1. amorphous InGaZnO4 with a low mass density of 5.53 g cm⁻³, In atom (bonded to 5 O; 3.17 Å from the defect) at interstitial H (charge -1; as H on metal; nearest metals Zn at 1.6 Å, Ga at 2.0 Å, Zn at 3.0 Å, Zn at 3.1 Å and In at 3.2 Å): r2SCAN meta-GGA (remark: such values missed their lab check, which had only other elements; a learned potential made the glass; usually not the lowest form at this charge) ¹¹⁵In quadrupolar coupling constant C_Q 163 MHz, asymmetry ηQ of the quadrupole coupling tensor 0.83